Calculated properties

r2SCAN on HSE06 geometries gives a substitutional vanadium impurity at the titanium site in tetragonal STO (I4/mcm) (charge -1, spin 1, about C1 symmetry, nucleus: O with 1 Ti at 1.88 Å, 1 V at 1.99 Å and 3 Sr at 2.66 to 2.76 Å, 1.99 Å from the atom with the most spin, mean of 2 alike) (remark: some of the distortion may be the host's own; in a test radical the isotropic part was over 25% off the all-electron value) an isotropic ¹⁷O hyperfine coupling a of 2.58 MHz and an axial ¹⁷O hyperfine coupling b (A∥ = a + 2b) of -0.79 MHz. HSE06 hybrid DFT gives V_N + F near the Si2N2O/Si(001) interface (0.2 Å into the Si from interface 1) (remark: one site in one model) a net spin moment (charge state 0) of 0.00 μB, a length of the F atom's shortest bond, to Si (charge state 0) of 1.637 Å and an intrinsic atomic orbital (IAO) charge of the F atom (charge state 0) of -0.54 e. RPBE on r2SCAN geometries predicts that substitutional boron on an titanium site in a-Ti38B25N37 (mean over sites) (remark: not checked against measurements; a learned potential made the glass; some hops don't start from their lowest state; sites were chosen for an easy hop of the host's atom) has a barrier to hop into a neighbouring Ti vacancy of 0.78 eV. HSE06 on r2SCAN geometries predicts that an O atom (bonded to 4 In; 3.68 Å from the defect) at an O vacancy (charge +2; the missing O was bonded to 3 In; nearest metals In at 2.1 Å, In at 2.2 Å, In at 2.4 Å, In at 2.8 Å and In at 3.3 Å) in amorphous In2O3 (a-In2O3) (remark: such values missed their lab check; a learned potential made the glass) has a quadrupole coupling C_Q of ¹⁷O of 1.29 MHz. GGA-PBEsol predicts that the band of the Si-O stretch of O bonded to Mo and Si (mixed with the Si-O stretch of OH bonded to Si; 2 modes per cell) at the reacting site after the step O-H* + (O)2MoCl3* → (O)3MoCl2* + HCl (earlier: MoCl5 binds at O-H and loses Cl as HCl, then the grafted group loses Cl as HCl to another O-H) on a-SiO2 (4.1 OH/nm²) (1.5 nm² cell) (remark: such values missed their lab check in r2SCAN+rVV10; one small patch, and a learned potential made the glass; the product may have lower forms) has a harmonic wavenumber (intensity-weighted mean) of 921 cm-1. HSE06 hybrid DFT gives Si on La's site next to interstitial H in hexagonal La2O3 (P-3m1) (charge +1, spin 1/2, about C1 symmetry, nucleus: La with 7 O at 2.34 to 2.75 Å, 6.74 Å from the atom with the most spin) (remark: hardly checked against measurements for such a metal; this charge is never the stable one; probably depends on the cell's size; the orbital term is left out, and may be large; the isotropic part lacks core polarization) an isotropic ¹³⁹La hyperfine coupling a of 24.5 MHz and an axial ¹³⁹La hyperfine coupling b (A∥ = a + 2b) of -0.38 MHz. r2SCAN meta-GGA gives the silicon-zinc pair (Si(Al)–Zn(Al)) in AlN (aluminum nitride) (in its lowest form at each charge) (remark: not checked against measurements) a relaxation volume (charge 0) of 0.1 Å³, a slope of the formation energy with tensile biaxial strain in the (001) plane (charge 0) of 10 meV/%, a slope of the formation energy with tensile strain under uniaxial stress along [100] (charge 0, minimum over orientations) of -4 meV/% and a slope of the formation energy with tensile strain under uniaxial stress along [100] (charge 0, maximum over orientations) of 8 meV/%. GGA-PBEsol predicts that tungsten diffusing through bulk copper (remark: the same calculation in r2SCAN missed its lab check) has an activation energy including any defect formation of 2.36 eV. PBEsol on r2SCAN geometries gives N on O's site (in the electrode's outer plane that the polarization points towards; nearest its centre are N at 0.0 Å, W at 1.9 Å and W at 1.9 Å) in a stack of orthorhombic-phase Hf0.5Zr0.5O2 layer contacted on both sides by W(001), with oxygen added at 6.0 atoms nm⁻² (remark: atoms' shifts narrowly missed their lab check; one small model of the interface; the stack has a lower, rebuilt form; includes a wider rearrangement of the stack; atoms move off their sites) an initial-state W 4f binding-energy shift caused by the defect (one atom 3.7 Å from the defect's centre) of 0.33 eV and an initial-state O 1s binding-energy shift caused by the defect (one atom 3.8 Å from the defect's centre) of 0.12 eV. PBE0-D3(BJ)//ωB97X-D3(BJ) predicts that the product complex of the gas-phase protolysis Sc(Me-amd)3 + CH3OH → Sc(Me-amd)2(CH3O) + HMe-amd (singlet; HMe-amd: N,N'-dimethylacetamidine, Me-amd: N,N'-dimethylacetamidinate) (remark: not checked against measurements) has an enthalpy at 298 K relative to the separated reactants of -89.0 kJ/mol. r2SCAN meta-GGA predicts that La migration by the vacancy mechanism in Mo3Al (Pm-3n) (on Mo's site, paired with a vacancy of Mo) (remark: this method missed its lab check) has an activation energy of diffusion at a fixed vacancy concentration of 2.32 eV. PBEsol on HSE06 geometries predicts that the fluorine-hafnium pair (F(O)–Hf(Zr)) in monoclinic zirconium dioxide (P21/c) (charge 0, spin 1/2, on the O site with 3 Zr at a mean 2.09 Å, about C1 symmetry, nucleus: Zr with 7 O at 2.09 to 2.28 Å, 3.37 Å from the atom with the most spin) (remark: not checked against measurements) has a quadrupole coupling eQVzz/h of ⁹¹Zr of -20.5 MHz. LAK on r2SCAN geometries gives an O atom (bonded to 3 In; to 2 In and 1 Zn without the defect; 3.57 Å from the defect) at an O vacancy holding one H (charge +1; as H on metal; the missing O was bonded to 3 In and 1 Zn; nearest metals In at 2.3 Å, In at 2.4 Å, In at 2.4 Å, Zn at 2.7 Å and In at 2.9 Å) in amorphous In-Zn-O with In:Zn = 2:1 (remark: such values missed their lab check; a learned potential made the glass; the structure isn't a minimum in HSE06; includes a lasting rearrangement of the glass; the sign means little, as η is near 1) a quadrupole coupling C_Q of ¹⁷O of 3.70 MHz. r2SCAN+rVV10 gives a free-standing (101) film of 6 cation layers cut from polar orthorhombic (Pmn21) HfO2 (indexed on a 3.4 × 5.1 × 3.8 Å cell, with 2 H2O taken up on each face per 26 Å² cell, faces named by its polarization as cut) (remark: not checked against measurements; the film left that phase as it relaxed, and what it became depends on the search) an excess energy per surface area (mean of both faces, relative to the crystal and free H2O at 0 K) of -0.273 J/m² and an energy relative to the bulk monoclinic (P21/c) phase and free H2O at 0 K of 35.8 meV per cation. RPBE//rev-vdW-DF2 predicts that Cu(cyclo[CCHCHCHCH]) adsorbed on Al/Cu-terminated θ-CuAl2(101) (remark: the same calculation in rev-vdW-DF2 missed its lab check) has a formation energy (against Cu(s), CH4(g) and H2(g)) of 7.02 eV. harmonic transition-state theory on rev-vdW-DF2 predicts that SiH3CH3* → SiH2CH3* + H* on the Si-terminated TaSi2(10-12) surface with 7.9 CH3O/nm² preadsorbed (1.53 nm² cell) (remark: this method missed its lab check on clean surfaces' barriers; the layer has a lower arrangement that the search missed; the surface itself rearranges; counts from the reactant's rearranged layer; the top may be too high, as its layer is in a higher form than the reactant's; the search may have missed a lower arrangement of the layer; may include a further rebuilding of the surface; the barrier may be far too high, as the top wasn't joined to the reactant; any barrier to entering the layer is left out; no saddle, as the path falls straight to the products) has a log10 of the reaction probability per collision from the gas (300 °C, if the layer doesn't block it) of -6.1. PBEsol on rescaled r2SCAN geometries gives cubic PtAl2 (platinum dialuminide) (Fm-3m) a bulk density of states at the Fermi level of 0.392 states/(eV atom). r2SCAN meta-GGA predicts that an O vacancy holding one H (charge 0; as H on metal; the missing O was bonded to 2 In and 1 Zn; nearest metals Zn at 1.8 Å, In at 1.8 Å, In at 3.3 Å, Ga at 3.5 Å and In at 3.5 Å) in amorphous In-Ga-Zn oxide (In:Ga:Zn = 4:2:3) (remark: not checked against measurements; a learned potential made the glass; it may ionize in a larger cell; this form is never the stable one in HSE06) has a standard deviation of the whole ESR pattern from In, Ga and H hyperfine splittings of 462.1 mT, a standard deviation of the whole ESR pattern from In, Ga and H hyperfine splittings (without the nucleus that adds most) of 23.3 mT and a participation ratio of the spin (as a share of a cell of about 170 atoms) of 0.042. G0W0@ωB97X-D3(BJ)//ωB97X-D3(BJ) predicts that gaseous GaI (name: gallium monoiodide) has a binding energy of occupied level 1 (counted from the highest, with levels of like energy grouped) of 9.1 eV. r2SCAN meta-GGA gives an unsupported (111) film with a thickness of 3.12 nm, made of cubic AuAl2 (purple gold) (Fm-3m) (27 atomic layers, both faces Al-terminated and cut 0.87 Å above the next Au layer, 300 K, current along [10-1], by projection on atomic spheres) a share of the ballistic conductance (layer 1 from the top, Al) of 3.2 %, a share of the ballistic conductance (layer 2 from the top, Au) of 7.7 %, a share of the ballistic conductance (layer 3 from the top, Al) of 2.3 %, a share of the ballistic conductance (layer 4 from the top, Al) of 2.1 %, a share of the ballistic conductance (layer 5 from the top, Au) of 7.2 % and a share of the ballistic conductance (layer 6 from the top, Al) of 1.9 %. DD-PBE0 on HSE06 geometries gives a K atom occupying a Zn lattice site in wurtzite ZnO (No. 186) (charge 0, spin 1/2, about Cs symmetry, nucleus: Zn with 4 O at 1.96 to 1.99 Å, 3.34 Å from the atom with the most spin, mean of 2 alike) a net spin on the atom (in its Voronoi cell) of -0.001 electrons. r2SCAN meta-GGA gives the niobium interstitial (Nb(i)) in orthorhombic RhSi (rhodium silicide) (Pnma) (remark: not checked against measurements; it pushes an atom of Rh off its site) a solution energy (against bulk Nb) of 3.75 eV. r2SCAN+rVV10 predicts that Si2H6 adsorbed on the clean β-Si3N4(0001) surface (coverage 0.67 per nm², reacted: split into SiH2 (on N and Si), H (on Si) and SiH3 (on N and Si), 1 Si-H and 1 Si-Si bonds opened) (remark: not checked against measurements; the surface is metastable, as it has a lower form; other products may be lower) has a reactive adsorption energy from the gas (negative if exothermic) of -6.78 eV. HSE06 on r2SCAN geometries predicts that an O atom (bonded to 3 Ga; to 3 Ga and 1 Zn without the defect; 3.59 Å from the defect) at an O vacancy with two H 2.2 and 4.7 Å away (charge +2; as one H on metal and a hydroxyl; the missing O was bonded to 2 In, 1 Ga and 1 Zn; the metals nearest to the vacant site are Zn at 2.0 Å, Ga at 2.1 Å, In at 2.5 Å, In at 2.9 Å and Ga at 3.2 Å) in amorphous In-Ga-Zn-O (In:Ga:Zn = 1:2:1) (remark: such values missed their lab check; a learned potential made the glass) has a quadrupole coupling C_Q of ¹⁷O of 3.90 MHz. LAK on r2SCAN geometries gives an In atom (bonded to 5 O; to 6 O without the defect; 3.36 Å from the defect) at an O vacancy holding two H (charge 0; as two H on metals; the missing O was bonded to 2 In and 2 Ga; nearest metals Ga at 1.8 Å, In at 2.3 Å, Ga at 2.5 Å, In at 2.6 Å and Ga at 3.5 Å) in amorphous In-Ga oxide (In:Ga = 3:1) (remark: such values missed their lab check, which had only other elements; a learned potential made the glass) a quadrupole coupling C_Q of ¹¹⁵In of 271 MHz. r2SCAN meta-GGA gives β-Ga2O3:V (C2/m, [V] = 6.3×10²⁰ cm⁻³, on 1.67% of Ga sites) (periodic array of neutral dopants, site beside 6 O, at the undoped r2SCAN lattice) (remark: not checked against measurements) a mean linear lattice strain if the cell were freed of 0.036 %, a lattice strain along a if the cell were freed of 0.021 %, a lattice strain along b if the cell were freed of 0.055 %, a lattice strain normal to a and b if the cell were freed of 0.032 %, a linear lattice strain per dopant density of 0.57 Å³ and a calculated change in the band gap from the dopants' lattice strain alone of -0.008 eV. PBEsol on HSE06 geometries predicts that the gallium-hafnium pair (Ga(Al)–Hf(Al)) in θ-aluminum oxide (charge 0, spin 1/2, on the Al site with 4 O at a mean 1.77 Å and the Al site with 6 O at a mean 1.93 Å, about C1 symmetry, nucleus: Al with 6 O at 1.83 to 2.00 Å, 3.06 Å from the atom with the most spin) (remark: this charge is never the stable one; the isotropic part lacks core polarization) has an isotropic ²⁷Al hyperfine coupling a of 60.6 MHz and an axial ²⁷Al hyperfine coupling b (A∥ = a + 2b) of 1.38 MHz. optB88-vdW//rev-vdW-DF2 gives N2 adsorbed on the Mo(110) surface with 2.3 preadsorbed acetylacetonate ligands per nm² (1.75 nm² cell, acac: acetylacetonate) (remark: the same calculation in rev-vdW-DF2 missed its lab check on clean surfaces; the layer rearranges into a higher form than its reference, and a lower one may exist; the layer has a lower arrangement that the search missed; the clean surface's cell may differ in width) a change in adsorption energy from the clean surface (positive if weaker) of 0.39 eV. PBEsol on HSE06 geometries predicts that the nitrogen-vacancy pair (N(P)–V(In)) in InP (indium(III) phosphide) (charge -2, spin 1/2, about Cs symmetry, nucleus: P with 4 In at 2.56 to 2.58 Å, 4.06 Å from the atom with the most spin, mean of 2 alike) (remark: the isotropic part lacks core polarization; in a test radical the isotropic part was over 25% off the all-electron value) has an isotropic ³¹P hyperfine coupling a of 32.4 MHz and an axial ³¹P hyperfine coupling b (A∥ = a + 2b) of 16.5 MHz. DD-r2SCAN gives the calcium-zinc pair (Ca(Ga)–Zn(Ga)) in GaN (gallium(III) nitride) (in its lowest form at each charge) (remark: the pair may not be bound; its two charges lie on unlike sites or axes; not checked against measurements) a transition level above valence band (-1/-2) of 1.69 eV, a pressure coefficient of the transition level's height above the valence band (-1/-2) of 7 meV/GPa and a pressure coefficient of the transition level's depth below the conduction band (-1/-2) of 31 meV/GPa. r2SCAN meta-GGA gives Ar trapped at a vacancy of Si in TiSi (Pnma) (Ar next to 5 Ti and 2 Si) (remark: not checked against measurements; the small cell strains the interstitial, raising its energy) a binding energy of interstitial Ar to the vacancy (positive if they attract, without zero-point energy) of 5.94 eV and a binding energy of interstitial Ar to the vacancy (positive if they attract, with zero-point energy) of 5.95 eV. ωB97M-V/SMD//B3LYP-D4 predicts that the third intermediate in the aqueous cleavage of the Si-O bond of SiF3-OH by water (helped by H3PO4) (3 further explicit waters, etchant at 1 mol/L, associative path; at this point: adduct) has a Si-O Wiberg bond order (bond to the leaving group) of 0.45, an intrinsic atomic orbital charge on the central Si of 2.04 e and an intrinsic atomic orbital charge on the leaving O of -0.72 e.